With transition-state theory on r2SCAN+rVV10, we obtain for the reaction Mo(C6H6)2 → Mo(C6H6)* + C6H6 at a full inhibitor layer of bis(dimethylamino)dimethylsilane (bound by SiMe2(NMe2)2 + H* → SiC4H12N* + C2H7N; 1.8 per nm²), less one molecule per cell, on amorphous Al₂O₃ surface bearing 7.2 OH groups per nm² (1.11 nm² supercell, gas pressure 10 Pa) (remark: not checked against measurements; a structure isn't fully relaxed; from a constrained structure, not a true saddle; one patch of a glass that a learned potential made; the slab has a lower form; the true top may be higher; with estimated vibrations) a log10 of the net rate per site in s⁻¹, ignoring competing reactions (150 °C) of -17.3, a log10 of the net rate per site in s⁻¹, ignoring competing reactions (250 °C) of -13.3 and a log10 of the net rate per site in s⁻¹, ignoring competing reactions (350 °C) of -10.7. Calculations on the reaction O-[C4H12NSi]* + Hf(OiPr)4 → O-Hf(OiPr)3* + [C4H12NSi]OiPr (Hf(OiPr)4 = tetraisopropoxohafnium) at a full inhibitor layer of bis(dimethylamino)dimethylsilane (bound by SiMe2(NMe2)2 + H* → SiC4H12N* + C2H7N; 2.1 per nm²) on amorphous SiO₂ surface bearing 4.1 OH groups per nm² (1.45 nm² supercell, gas pressure 10 Pa) with transition-state theory on optB88-vdW//r2SCAN+rVV10 (remark: not checked against measurements; an unconfirmed saddle; one patch of a glass that a learned potential made; the slab has a lower form; with estimated vibrations) yield a log10 of the net rate per site in s⁻¹, ignoring competing reactions (150 °C) of -10.7, a log10 of the net rate per site in s⁻¹, ignoring competing reactions (250 °C) of -9.6 and a log10 of the net rate per site in s⁻¹, ignoring competing reactions (350 °C) of -8.9. Calculations on the reaction SiMe3(NHSiMe3) → C6H18NSi2* + H* (by C-H scission; SiMe3(NHSiMe3) = hexamethyldisilazane) on clean (110) facet of W (1.13 nm² supercell, gas pressure 10 Pa) with transition-state theory on r2SCAN+rVV10 (remark: this method missed its lab check on sticking probabilities; assumes that the H is carried off) yield a log10 of the net rate per site in s⁻¹, ignoring competing reactions (150 °C) of 4.3, a log10 of the net rate per site in s⁻¹, ignoring competing reactions (250 °C) of 4.2, a log10 of the net rate per site in s⁻¹, ignoring competing reactions (350 °C) of 3.9 and a log10 of the net rate per site in s⁻¹, ignoring competing reactions (450 °C) of 3.2. With transition-state theory on optB88-vdW//r2SCAN+rVV10, we obtain for the reaction HfCp(OMe)3 → C8H13HfO3* + H* (by C-H scission; HfCp(OMe)3 = (cyclopentadienyl)trimethoxohafnium) on clean (0001) facet of Co (0.84 nm² supercell, gas pressure 10 Pa) (remark: r2SCAN+rVV10 missed its lab check on sticking probabilities; assumes that the H is carried off; crowded by its periodic images) a log10 of the net rate per site in s⁻¹, ignoring competing reactions (150 °C) of 4.1, a log10 of the net rate per site in s⁻¹, ignoring competing reactions (250 °C) of 4.1, a log10 of the net rate per site in s⁻¹, ignoring competing reactions (350 °C) of 4.0 and a log10 of the net rate per site in s⁻¹, ignoring competing reactions (450 °C) of 3.4. With transition-state theory on optB88-vdW//r2SCAN+rVV10, we obtain for the reaction HfCp(NMe2)3 → Hf(C5H5)(NMe2)2* + NMe2* (HfCp(NMe2)3 = (cyclopentadienyl)tris(dimethylamido)hafnium) at a full inhibitor layer of 1-octanethiol (bound by OctSH → C8H17S* + ½ H2; 6.1 per nm²) on clean (111) facet of Cu (1.48 nm² supercell, gas pressure 10 Pa) (remark: not checked against measurements; a surface atom is drawn up, over an unknown barrier; from a constrained structure, not a true saddle; its electronic state is in doubt; the final products' energy is unknown; with estimated vibrations) a log10 of the net rate per site in s⁻¹, ignoring competing reactions (150 °C) of -48.2, a log10 of the net rate per site in s⁻¹, ignoring competing reactions (250 °C) of -40.0 and a log10 of the net rate per site in s⁻¹, ignoring competing reactions (350 °C) of -34.5. With transition-state theory on HSE06-D3(BJ)//r2SCAN+rVV10, we obtain for the reaction O-H* + Ru(dmpd)2 → O-Ru(dmpd)* + Hdmpd (Ru(dmpd)2 = bis(2,4-dimethylpentadienyl)ruthenium) on hydroxylated monoclinic ZrO2(-111), with 4.5 bridging OH per nm² (1.33 nm² cell, gas at 10 Pa) (remark: r2SCAN+rVV10 missed its lab check on sticking probabilities; an upper limit) a log10 of the net rate per site in s⁻¹, ignoring competing reactions (150 °C) of -6.1, a log10 of the net rate per site in s⁻¹, ignoring competing reactions (250 °C) of -4.4, a log10 of the net rate per site in s⁻¹, ignoring competing reactions (350 °C) of -3.9 and a log10 of the net rate per site in s⁻¹, ignoring competing reactions (450 °C) of -3.6. Calculations on the reaction Mo(CO)6 → MoC6O6(NH2)* (in which the surface's Si-N bond parts, with what it took from the surface in brackets) at a full inhibitor layer of acetylacetone (enol) (bound by Hacac + NH2* → C5H7O2* + NH3; 3.4 per nm²) on amorphous Si₃N₄ with 4.3 NH₂ and 4.3 NH per 100 Å² of surface (1.16 nm² supercell, gas pressure 10 Pa) with transition-state theory on ωB97M-V//r2SCAN+rVV10 (remark: not checked against measurements; from a constrained structure, not a true saddle; its edge-sharing tetrahedra may be unusually reactive; one patch of a glass that a learned potential made; the final products' energy is unknown; the slab has a lower form; with estimated vibrations) yield a log10 of the net rate per site in s⁻¹, ignoring competing reactions (150 °C) of -48.4, a log10 of the net rate per site in s⁻¹, ignoring competing reactions (250 °C) of -39.2 and a log10 of the net rate per site in s⁻¹, ignoring competing reactions (350 °C) of -33.0. Calculations on the reaction O-H* + HfI4 → O-HfI3* + HI at a full inhibitor layer of butylphosphonic acid (bound by BuPO3H2 + OH* → PC4H10O3* + H2O; 3.3 per nm²), less one molecule per cell, on amorphous HfO₂ surface bearing 6.7 OH groups per nm² (1.19 nm² supercell, gas pressure 10 Pa) with transition-state theory on HSE06-D3(BJ)//r2SCAN+rVV10 (remark: not checked against measurements; from a constrained structure, not a true saddle; one patch of a glass that a learned potential made; the products lie above the transition state; with estimated vibrations) yield a log10 of the net rate per site in s⁻¹, ignoring competing reactions (150 °C) of -1.1, a log10 of the net rate per site in s⁻¹, ignoring competing reactions (250 °C) of 1.9 and a log10 of the net rate per site in s⁻¹, ignoring competing reactions (350 °C) of 3.6. With transition-state theory on ωB97M-V//r2SCAN+rVV10, we obtain for the reaction O-[C4H12NSi]* + Ru(EtCp)2 → O-Ru(EtCp)* + [C4H12NSi]EtCp (Ru(EtCp)2 = bis(ethylcyclopentadienyl)ruthenium) at a full inhibitor layer of bis(dimethylamino)dimethylsilane (bound by SiMe2(NMe2)2 + H* → SiC4H12N* + C2H7N; 3.1 per nm²), less one molecule per cell, on amorphous Ta₂O₅ surface bearing 4.7 OH groups per nm² (1.27 nm² supercell, gas pressure 10 Pa) (remark: not checked against measurements; from a constrained structure, not a true saddle; one patch of a glass that a learned potential made; the final products' energy is unknown; the slab has a lower form; with estimated vibrations) a log10 of the net rate per site in s⁻¹, ignoring competing reactions (150 °C) of -54.5, a log10 of the net rate per site in s⁻¹, ignoring competing reactions (250 °C) of -44.5 and a log10 of the net rate per site in s⁻¹, ignoring competing reactions (350 °C) of -37.7. With transition-state theory on rev-vdW-DF2//r2SCAN+rVV10, we obtain for the reaction AlMe3 → C3H8Al* + H* (by C-H scission, with the H going to the surface's N; AlMe3 = trimethylaluminium) on bare TiN(100) (1.16 nm² cell, gas at 10 Pa) (remark: this method missed its lab check on sticking probabilities; the product can fall back, so it assumes a further step that takes 1 s; the product is barely a minimum; with estimated vibrations) a log10 of the net rate per site in s⁻¹, ignoring competing reactions (150 °C) of -16.5, a log10 of the net rate per site in s⁻¹, ignoring competing reactions (250 °C) of -13.5, a log10 of the net rate per site in s⁻¹, ignoring competing reactions (350 °C) of -12.6 and a log10 of the net rate per site in s⁻¹, ignoring competing reactions (450 °C) of -13.0. With transition-state theory on rev-vdW-DF2//r2SCAN+rVV10, we obtain for the reaction [C2H5O]* + Hf(OtBu)4 → OtBu* + [C2H5O]Hf(OtBu)3 (Hf(OtBu)4 = tetrakis(tert-butoxo)hafnium) at a full inhibitor layer of ethanol (bound by EtOH → C2H5O* + ½ H2; 5.7 per nm²), less one molecule per cell, on clean (0001) facet of Ru (1.57 nm² supercell, gas pressure 10 Pa) (remark: not checked against measurements; an unconfirmed saddle; the separated products may be too high; with estimated vibrations) a log10 of the net rate per site in s⁻¹, ignoring competing reactions (150 °C) of -22.5, a log10 of the net rate per site in s⁻¹, ignoring competing reactions (250 °C) of -19.2 and a log10 of the net rate per site in s⁻¹, ignoring competing reactions (350 °C) of -16.9. With transition-state theory on HSE06-D3(BJ)//r2SCAN+rVV10, we obtain for the reaction O-H* + Hf(NMe2)4 → O-Hf(NMe2)3* + HNMe2 (Hf(NMe2)4 = tetrakis(dimethylamido)hafnium) at a full inhibitor layer of ethanol (bound by EtOH + OH* → C2H5O* + H2O; 3.4 per nm²), less one molecule per cell, on amorphous MoO₃ with an OH density of 4.1 nm⁻², as a model of native Mo oxide (1.46 nm² supercell, gas pressure 10 Pa) (remark: not checked against measurements; a structure isn't fully relaxed; from a constrained structure, not a true saddle; its electronic state is in doubt; may be too low, as electrons probably enter the slab's coarsely sampled conduction band; one patch of a glass that a learned potential made; the true top may be higher; with estimated vibrations) a log10 of the net rate per site in s⁻¹, ignoring competing reactions (150 °C) of 4.1, a log10 of the net rate per site in s⁻¹, ignoring competing reactions (250 °C) of 4.1 and a log10 of the net rate per site in s⁻¹, ignoring competing reactions (350 °C) of 4.0. Calculations on the reaction [C6H17N2Si]* + Mo(NMe2)4 → NMe2* + [C6H17N2Si]Mo(NMe2)3* (Mo(NMe2)4 = tetrakis(dimethylamido)molybdenum) at a full inhibitor layer of bis(dimethylamino)dimethylsilane (bound by SiMe2(NMe2)2 → SiC6H17N2* + ½ H2; 2.0 per nm²) on clean (110) facet of Mo (1.54 nm² supercell, gas pressure 10 Pa) with transition-state theory on rev-vdW-DF2//r2SCAN+rVV10 (remark: not checked against measurements; a structure isn't fully relaxed; from a constrained structure, not a true saddle; its electronic state is in doubt; the final products' energy is unknown; with estimated vibrations) yield a log10 of the net rate per site in s⁻¹, ignoring competing reactions (150 °C) of -45.0, a log10 of the net rate per site in s⁻¹, ignoring competing reactions (250 °C) of -37.5 and a log10 of the net rate per site in s⁻¹, ignoring competing reactions (350 °C) of -32.3. Calculations on the reaction MoCl5 → MoCl4* + Cl* at a full inhibitor layer of acetylacetone (enol) (bound by Hacac + OH* → C5H7O2* + H2O; 2.0 per nm²), less one molecule per cell, on amorphous TiO₂ surface bearing 4.1 OH groups per nm² (1.46 nm² supercell, gas pressure 10 Pa) with transition-state theory on rev-vdW-DF2//r2SCAN+rVV10 (remark: not checked against measurements; from a constrained structure, not a true saddle; one patch of a glass that a learned potential made; the product can fall back, so it assumes a further step that takes 1 s; the true top may be higher; with estimated vibrations) yield a log10 of the net rate per site in s⁻¹, ignoring competing reactions (250 °C) of -2.6, a log10 of the net rate per site in s⁻¹, ignoring competing reactions (400 °C) of -5.2 and a log10 of the net rate per site in s⁻¹, ignoring competing reactions (550 °C) of -6.8.